Computed values

Compound & Space group & Case & Theory & Remark & Result \\
\hline
ZrGeSb & #129 & (101) facet, thickness t = 10.4 Å & PBEsol & - & density of states within about 0.2 eV of the Fermi level 0.361 states/eV per atom \\
orthorhombic FeB$_4$ & - & - & PBEsol & - & density of states within about 0.2 eV of the Fermi level 0.331 states/eV per atom \\
AlInAsSb & #160 & (11-20) facet, thickness t = 8.6 Å & optB88-vdW & doubtful: it includes the strain energy of another functional's geometry & surface energy 0.45 J/m² \\
MgTe & P6422 & (10-10) surface, 14.2 Å film & HSE06@PBE & - & electron affinity 3.72 eV \\